Computed values

ordered ZnSe<sub>0.25</sub>S<sub>0.75</sub> [P-43m, no. 215], germanium replacing zinc (Ge<sub>Zn</sub>), an ordered alloy; DD-RSH-CAM; nearest-neighbour Ge–S distance, charge state +2: 2.23 angstrom; off-center displacement of Ge (charge state +2): 0.05 angstrom; nearest-neighbour Ge–S distance, charge state 0: 2.53 angstrom; off-center displacement of Ge (charge state 0): 0.36 angstrom; nearest-neighbour Ge–S distance, charge state -1: 2.53 angstrom; off-center displacement of Ge (charge state -1): 0.81 angstrom